Calculated properties

| crystal | symmetry | functional | remark | result |
|---|---|---|---|---|
| Fe3O2F4 | C2 | r2SCAN+U | - | modulus of elasticity in shear 54.4 GPa; modulus of elasticity 145 GPa; Poisson's ratio ν 0.33; theoretical density 4.48 g/cm³; bulk modulus 141 GPa; A^U 1.5 |
| K3Ce2PaS6 | C2/m | r2SCAN+rVV10 | - | DOS at the Fermi level (SOC included) 0.76 per eV per atom |
| Rb3SmEr2S6 | C2/m | r2SCAN+rVV10 shifted to the HSE06 gap | 4f levels left out | direct absorption edge (α = 1 μm⁻¹) 3.84 eV; calculated absorption threshold measured from the band-gap energy 0.65 eV; direct absorption edge (α = 10 μm⁻¹) 3.92 eV; coefficient of direct absorption for 589 nm light 0.00 per μm; ideal solar cell efficiency η (thickness L = 0.5 μm, direct absorption) 0.2 % |
| FrCuPuTe3 | Cmcm | r2SCAN+rVV10 | - | ΔEf -1.01 eV per atom |
| MnTe | Pnma | r2SCAN+rVV10 | - | VB1–VB2 splitting in the spin channel of the VBM 0.01 eV |
| Zn4NiSe5 | P1 | r2SCAN shifted to the HSE06 gap | - | static refractive index n(0) 2.52; electronic part of the relative permittivity (εel) 6.35; optical constant n at 589 nm 2.90; optical anisotropy Δn in the long-wavelength limit 0.092; birefringence Δn at 589 nm 0.390; direct absorption edge (α = 1 μm⁻¹) 2.02 eV |
| EuNb8O14 | Pbam | r²SCAN | - | Eu 5d orbital occupancy per atom 0.7; occupied Eu 5d band center relative to the Fermi level -5.80 eV; Eu 4f orbital occupancy per atom 6.9; occupied Eu 4f band center relative to the Fermi level -0.22 eV; Nb 4d orbital occupancy per atom 3.1; occupied Nb 4d band center relative to the Fermi level -4.10 eV |
| Zr2FeIr | Fm-3m | r²SCAN | - | DOS at the Fermi level (SOC included) 0.44 per eV per atom; cohesive energy including spin-orbit coupling 6.09 eV per atom |